DFT results

gaseous WO2((CH3)3CNH)Cl / ωB97X-D3(BJ) / dipole moment μ 5.09 D
gaseous Ti(C18H15As)2Cl4 (C18H15As has SMILES c1ccc([As](c2ccccc2)c2ccccc2)cc1), from the crystal with space group P-1, 1 formula unit per primitive cell, an ordered model of a disordered crystal / rev-vdW-DF2 / dipole moment μ 0.41 D / harmonic wavenumber of the lowest-frequency vibrational mode 6 cm⁻¹ / mean bond length ⟨d(Ti–Cl)⟩ 2.290 Å / mean bond length ⟨d(Ti–As)⟩ 2.744 Å
gaseous Ta(C5H7N2)5 (C5H7N2 has SMILES Cc1cc(C)[n-]n1), from the crystal with space group P21/c, Z = 4 per primitive cell / rev-vdW-DF2 / dipole moment μ 4.19 D / mean bond length ⟨d(Ta–N)⟩ 2.124 Å
gaseous Rh(cyclo[C(CH2CH2)CHCHCHCH])(CO)2 / ωB97X-D3(BJ) / dipole moment μ 2.63 D
gaseous Rh(NH2)2Cl / ωB97X-D3(BJ) / dipole moment μ 4.66 D
gaseous GeH2BrSiBr3 / ωB97X-D3(BJ) / dipole moment μ 1.52 D
gaseous Hf(NHSi(NH2)3)Cp2Cl / ωB97X-D3(BJ) / dipole moment μ 2.71 D
gaseous Pt(CH3S)(CH3)2Cp / ωB97X-D3(BJ) / dipole moment μ 3.35 D